DFT results

Task: estimate the DFT-HSE06 result for self-trapped holes (a peroxide at charge +2) in amorphous In-Ga oxide (In:Ga = 3:1) (on atoms within a few Å of an O site at the top of the valence band, originally bonded to Ga at 2.03 Å, In at 2.08 Å, In at 2.08 Å, Fermi level at the conduction band minimum, against the perfect film) (remark: a learned potential made the glass; not checked against measurements, and a related check on crystals missed; one site in one model).
Answer: formation energy in charge state +2 2.35 eV

Task: estimate the r2SCAN ΔSCF on r2SCAN+rVV10 geometries result for a surface Ta atom (bonded to 5 N, and to O of the adsorbate; 0.6 Å below the adsorbate-free surface's top heavy atom) beside reacted CO (turned into CNO (with N from the slab, on Ta)) on uncovered, distorted (100) face of TaN in its cubic phase (surface concentration Γ = 0.65 nm⁻²) (remark: its lab check passed, but had no case like this; the thin slab distorts; the surface is metastable, as it has a lower form; includes a rearrangement of the slab; the slab is probably too thin, so it may be 0.4 eV off; its calibration, in a metal, may not carry over; other products may be lower).
Answer: Ta 4f7/2 core-level binding energy relative to E_F (calibrated against one experimental peak) 23.98 eV

Q: What does PBE0-D3(BJ)//ωB97X-D3(BJ) give for the reactant complex of the gas-phase ligand exchange SiH3N(CH3)2 + AlH3 → SiH4 + AlH2(N(CH3)2) (singlet) (remark: not checked against measurements)?
A: The 298 K enthalpy referenced to the isolated reactants is -113.5 kJ mol⁻¹.

Task: estimate the DFT-r2SCAN result for wz-AlN with a cation-site Ga concentration of 66.7% (zero stress, one Ga32Al16N48 special quasirandom structure (SQS)).
Answer: c-axis longitudinal acoustic velocity with piezoelectric stiffening 8.88 km/s

Q: What does r2SCAN+rVV10 give for tetragonal (P42/nmc) ZrO2 with Y on 6.25% of the cation sites and F on 3.12% of the anion sites (stress-free, one quasi-random Zr30Y2O62F2 cell)?
A: The volume per cation site is 33.96 Å^3.

Q: What does DFT-r2SCAN give for HfO2 (P21/c) (baddeleyite structure, axes a < b < c, β = 100°, in tension along [100], other stresses relaxed)?
A: The relative change in volume ΔV/V_0 under 11.2% tensile strain is 5.1 % and the relative change in volume ΔV/V_0 under 11.6% tensile strain is 5.2 %.

Q: What does r2SCAN+rVV10 give for the etch step *NbOF + *F → NbOF2(g) (the Nb is an adatom, and takes F from the terrace) on Nb(110) bearing 7.3 terrace F per nm² (1.23 nm² supercell)?
A: The zero-point energy correction to the barrier height is -0.03 eV.

Task: estimate the DFT-r2SCAN result for N on O's site next to Sn on Si's site in α-quartz SiO2 (P3221) (charge -1, C1 symmetry, atom: the defect's N, with 1 Si and 1 Sn as neighbours).
Answer: highest single-atom vibrational wavenumber with all other atoms frozen 1005 1/cm, Einstein-oscillator wavenumber ν̃_E for one atom vibrating along its second-stiffest axis in an otherwise rigid lattice 568 1/cm and single-atom vibrational frequency in the softest direction with all other atoms frozen 243 1/cm

Task: estimate the r2SCAN+rVV10 result for acetylacetone (enol) adsorbed on bare β-Ga2O3(010) (adsorbed as the whole molecule, 0.73 per square nanometre) (remark: the surface is metastable, as it has a lower form; at best metastable, as a reacted form is lower in r2SCAN+rVV10; a bond of the surface opens).
Answer: largest adsorption-induced change in O-H bond length -0.059 Å

Task: estimate the DFT (LDA) result for AlN in the NaCl (B1) structure containing 16.7% magnesium and 8.33% vanadium on the metal sites (zero stress, one Al36Mg8V4N48 special quasirandom structure (SQS)) (remark: the same calculation in r2SCAN+rVV10 missed its lab check).
Answer: energy relative to the wurtzite phase 96.8 meV per formula unit

Task: estimate the r2SCAN+rVV10 result for Al-doped anatase TiO2 with 1 Al on the Ti sublattice and 1 Li at interstitial sites per 16 f.u. (lowest-energy configuration found, zero stress, space group C2) (remark: not checked against measurements).
Answer: average bond length at the Ti sites 1.946 Å, effective CN of Ti atoms 5.9, average bond length at the Al sites 1.909 Å, effective CN of Al atoms 6, average bond length at the Li sites 1.876 Å and effective CN of Li atoms 4

Q: What does r2SCAN+rVV10 give for bis(ethylbenzene)molybdenum adsorbed on a full inhibitor layer of acetylacetone (enol) (bound by Hacac → C5H7O2* + ½ H2; 3.4 per nm²), less one molecule per cell, on pristine (100) surface of TiN (surface cell area 1.78 nm²) (remark: its electronic state is in doubt)?
A: The shortest Mo–H distance between the molecule and an inhibitor (Mo in the molecule, H in the inhibitor) is 3.21 Å, the z(Mo, precursor) − z(top heavy atom, undisturbed layer) is 3.1 Å and the adsorbate net charge from Bader analysis is 0.01 e.